Calculated properties

formula, space group, case, experiment, functional, remark, result
CoNi2Se4, C2/m, -, -, GGA-PBEsol, -, electronic density of states near the Fermi level (within about 0.2 eV) 0.635 states/eV per atom
AlVNb2O8, Cm, "AFM, alternating (010) planes", -, GGA-PBEsol, -, maximum local spin moment 1.645 Bohr magnetons; relative energy vs. FM start 7.21 meV per V atom
ScSiTe3, R-3, -, -, DFT-LDA, -, computed band gap 0.56 eV
MoReS4, P-3m1, at p = 1.5 GPa, -, r²SCAN, -, computed band gap 0.00 eV
MoFeIr2, Pmmm, -, -, PBEsol+DMFT, not the ground state, largest paramagnetic-state d-shell local moment at long times 2.023 Bohr magnetons; max. instantaneous d moment 2.489 Bohr magnetons
Mn6ZnSnN2, P4/mmm, under uniaxial strain of +1% in the [100] direction, -, r²SCAN, -, average volume per atom 13.1 Å³/atom
HfSnPtSe6, P3m1, -, -, r2SCAN+D3(BJ), -, average volume per atom 24.3 Å³/atom
TeSe, P1, -1% uniaxial strain along [100], "unstrained Se0.5Te0.5 (alloy, P3121): optical gap = 0.75 eV (approximate, nominal composition, optical absorption)", rev-vdW-DF2, doubtful: it relaxed to a cell whose proportions differ from the given one's by over 8%, computed minimum direct band gap 0.189 eV
YNi2Zn, Pmma, -, -, DFT-LDA, -, electronic density of states near the Fermi level (within about 0.2 eV) 0.706 states/eV per atom
Mn2Fe5Co, Imm2, -, -, MEAM (force field), -, average volume per atom 11.8 Å³/atom
Ni5In3, Cmmm, -1.6% biaxial strain in the (010) plane, -, HSE, "doubtful: the k-mesh, or the interpolation on it, may be too coarse", electronic density of states near the Fermi level (within about 0.2 eV) 0.409 states/eV per atom
FePb4, P4/mcc, -, -, MS1, doubtful, electronic density of states near the Fermi level (within about 0.4 eV) 0.478 states/eV per atom